| crystal | space group | case | functional | remark | highest Γ-point phonon frequency [cm-1] |
|---|---|---|---|---|---|
| MgGa2Se3Te | P1 | +1.5% uniaxial strain along [010], other dimensions held | DFT (PBEsol) | without LO-TO splitting | 270 |
| chalcopyrite ZnSnSb2 | - | +3.6% isotropic strain within the (001) plane | optPBE-vdW | without LO-TO splitting | 173 |
| FrKF2 | No. 166 | - | PET-MAD-S 1.6 (machine-learned potential) | without LO-TO splitting | 211 |
| Ag2TiSe3 | No. 44 | - | DFT (PBEsol) | without LO-TO splitting | 334 |
| Fr2RhF5 | No. 123 | - | DFT (PBEsol) | without LO-TO splitting | 501 |
| Na2AuCuTe2 | No. 187 | - | DFT (PBEsol) | without LO-TO splitting | 172 |
| Ag3AuTeSe | No. 146 | -0.8% isotropic strain within the (0001) plane | PET-MAD-S 1.6 (machine-learned potential) | without LO-TO splitting | 191 |
| MgCd2S3 | No. 119 | - | DFT (PBEsol) | without LO-TO splitting | 347 |